crystal  case  method  remark  initial-state O 1s ΔBE scatter (1σ) among 24 sites, each averaged over O within 4 Å of the defect, relative to the same atoms without the defect [eV]
amorphous oxide with a metal composition of In:Ga:Zn = 1:1:4  interstitial H (charge -1)  r2SCAN  not checked against measurements; a learned potential made the glass; with the core hole its sign may differ; some sites include a lasting rearrangement of the glass; most sites probably have a lower form  0.09